Formula, Space group, Functional, Remark, Result
Sc3IrGa3, C2/m, r2SCAN meta-GGA, -, "lightness (L*) 76; CIELAB a* (+ red, − green) 0.00; b* value 5; chroma in the CIE L*a*b* colour space 5"
CaFe4Ga8, I4/mmm, r2SCAN meta-GGA, -, "ωp 4.24 eV; Fermi velocity vF (rms) 4.63 ×10⁵ m/s; resistivity–mean free path product (ρλ) 14.6 ×10⁻¹⁶ Ω m²; ωp,min 3.70 eV; maximum Drude plasma frequency 4.48 eV; ρ0λ along the best axis 13.4 ×10⁻¹⁶ Ω m²"
Rb3NdBi2Se6, C2/m, r²SCAN+rVV10, -, cell volume per atom 31.9 Å3/atom
Cd2PdNpO6, C2/m, r2SCAN meta-GGA, -, electron effective mass along [001] 1.0 m0; electron effective mass me* along the b direction 1.2 m0
PuHfF7, P21, HSE06 hybrid DFT, -, calculated bandgap 3.68 eV
Ti2NiPdCu2In2, P-4m2, r2SCAN meta-GGA, -, formation energy per atom -0.34 eV/atom
MnRhIr2, I-4m2, r2SCAN meta-GGA, -, 3d-projected local density of states at the Fermi level per eV per manganese atom 0.57; 4d-projected local density of states at the Fermi level per eV per rhodium atom 0.92; 5d-projected local density of states at the Fermi level per eV per iridium atom 0.90
LaPd4Au, F-43m, r2SCAN meta-GGA, -, unscreened Drude ħω_p 4.38 eV; energy of the lowest-lying plasmon 9.95 eV; absorptance averaged over the solar spectrum in the opaque limit 43 %; luminous transmittance of a 10 nm thick film 21 %; average interband ε₂ between 800 and 2500 nm 27
ScAu2In, P4/mmm, r2SCAN meta-GGA, -, "lightness (L*) 79; CIELAB a* (+ red, − green) 2; b* value 4; chroma in the CIE L*a*b* colour space 5"
Rb3Sc3US8, R-3m, r²SCAN+rVV10, -, EFG tensor eigenvalue Vzz for Rb -7.35 ×10²¹ V/m²; EFG asymmetry parameter η at the Rb site 0.61; absolute value of eQV_zz/h at the rubidium nucleus 23.7 MHz; highest zero-field quadrupole resonance frequency of the Rb nuclei 12.6 MHz; EFG tensor eigenvalue Vzz for Sc 0.62 ×10²¹ V/m²; EFG asymmetry parameter η at the Sc site 0.61
Ba6Nd2Ti4O17, P63/mmc, HSE06 hybrid DFT, 4f levels left out, calculated bandgap 4.38 eV
Na3LiZr2Se6, C2/m, r2SCAN meta-GGA, -, electron effective mass me* along the b direction 0.55 m0; effective mass of electrons at an angle of 14° to [101] 0.64 m0; effective mass of electrons at an angle of 11° to [10−1] 1.5 m0
C24H20Cl2N4, P-1, r²SCAN+rVV10 shifted to the HSE06 gap, -, photon energy at which the direct absorption coefficient reaches 1 μm⁻¹ 3.38 eV; calculated absorption onset energy minus bandgap 0.18 eV; photon energy at which the direct absorption coefficient reaches 10 μm⁻¹ 3.42 eV; coefficient of direct absorption for 589 nm light 0.00 per μm; ideal solar conversion efficiency of a 0.5 micron thick PV cell without phonon-assisted absorption 1.7 %
MgPt2In, P4/mmm, r2SCAN meta-GGA, -, bulk modulus B 156 GPa
BaCa2Bi2, P-3m1, r²SCAN+rVV10, -, B/G 1.73; longitudinal sound velocity 3.19 km s⁻¹; shear wave velocity 1.82 km s⁻¹; average sound velocity 2.03 km s⁻¹; characteristic Debye temperature Θ 176 K; minimum phonon thermal conductivity 0.32 W/m-K
In2AlSbSe6, C2/c, r²SCAN+rVV10, -, calculated minimum vertical gap between the valence and conduction bands 1.50 eV; calculated Eg^SOC 1.41 eV